Si on N's site in C4H6AgN3 (I-42d) (site 16e at 0.12 0.72 0.23, in equilibrium with the phases into which the crystal would decompose) was studied in r²SCAN+rVV10 with HSE06 band edges, where its defect formation energy at mid-gap equals 4.30 eV.

A Fe substitutional on Mg in MgSiAsP (Cc, #9) (in the growth that favours it most) was studied in r²SCAN with HSE06 band edges, where its defect formation energy at mid-gap equals 1.12 eV.